DFT results

AlFeTi2 (P4/mmm) / r²SCAN with spin–orbit coupling / magnetic anisotropy constant 0.043 MJ/m³ / magnetic anisotropy energy 0.016 meV per magnetic atom
B2 CoTi / rVV10 / lattice constant a 2.994 Å [experimental value: a = 3 Å (cP2)]
SnAuLaS (R-3m) / r²SCAN+rVV10 / elastic constant (C44) 12.9 GPa
ScTi2In4 (I4/mmm) / r²SCAN with spin–orbit coupling / magnetic anisotropy constant 0.10 MJ/m³ / magnetic anisotropy energy 0.046 meV per magnetic atom
K3PbIrO6 (R-3c) / r²SCAN / field gradient Vzz (Ir) -28.4 ×10²¹ V/m² / field gradient's asymmetry (Ir) 0.00 / quadrupole coupling size (Ir) 560 MHz / highest NQR line (Ir) 280 MHz
PtS2 (R-3m), Br_{S} / HSE / transition level above valence band (+1/0) 1.32 eV / transition level below conduction band (+1/0) 0.75 eV / transition level above valence band (0/-1) 1.88 eV / transition level below conduction band (0/-1) 0.20 eV
RhNi2FeN (P4/mmm) / r²SCAN with spin–orbit coupling / magnetic anisotropy constant 1.58 MJ/m³ / magnetic anisotropy energy 0.18 meV per magnetic atom / magnetic anisotropy field 3.6 T / magnetic hardness parameter 1.28 / bound on the energy product 240 kJ/m³
orthorhombic SiP (Cmc21) / r²SCAN with spin–orbit coupling / undoped Seebeck coefficient (600 K) -663 μV/K